Simulation summary

Task: estimate the rev-vdW-DF2 result for the conversion of PtCl2(CO)2* + SiCl3* into PtCl(CO)2* + SiCl4* on the Si-terminated PtSi(011) slab (bulk cell with b < a < c) (remark: further bonds break past the saddle).
Answer: Pt-Cl distance in the transition state (breaking bond) 2.66 Å, Cl-Si distance in the transition state (forming bond) 2.66 Å, magnitude of the transition state's imaginary frequency (rigid slab) 82 cm-1, net Bader charge on the adsorbate in the transition state -1.84 e and zero-point correction to the forward barrier -0.02 eV